Computed values

compound; space group; system; method; result; experiment
zincblende Si0.5Ge0.5(110) surface; F-43m; 6.0 Å film with H-terminated surfaces; HSE06@PBE; computed band gap 2.17 eV; Si0.5Ge0.5 (alloy, amorphous): optical gap = 1.45 eV (film, hydrogenated a-Si,Ge:H, about 50 at.% Ge, glow discharge, Tauc plot)
Ge(111) surface; -; 10.0 Å film with H-terminated surfaces; DFT (PBE); electron affinity 4.18 eV; -
rock-salt PbSe; Fm-3m; (001) surface, 15.5 Å film; PBE0@PBE; electron affinity 3.41 eV; PbSe (Fm-3m): electron affinity = 4.2 eV
SnGeO4; P21/c; (001) surface, 7.5 Å film; SevenNet-l3i5 (machine-learned potential); surface energy 1.18 J/m²; -